{"formula": "AlB6Sb7", "sg": "Cm", "case": "+1.2% strain applied along the [100] axis", "xc": "PBE", "lattice constant a [Å]": 16.96, "lattice constant b [Å]": 3.804, "lattice constant c [Å]": 9.400, "density [g/cm³]": 5.595, "mean distance to the nearest neighbour [Å]": 2.321, "shortest distance from Sb to its first shell of neighbours [Å]": 2.293}
{"formula": "C2MnN2S2", "case": "two-dimensional (2D) nanosheet", "xc": "LDA", "work function [eV]": 4.86}
{"formula": "O8Ta3Ti", "sg": "P2/m", "xc": "PBEsol", "magnetic moment [μB per atom]": 0.06}
{"formula": "HfO6SnTa", "sg": "Imm2", "xc": "PBEsol", "formation energy [eV per atom]": -2.62}